the reaction RuCl4* + Si(CH3)3* → RuCl3* + SiCl(CH3)3* on Ru(0001) / rev-vdW-DF2 (remark: this method puts whole depositions too far uphill) / Δ$_{r}$E for separately adsorbed species 1.16 eV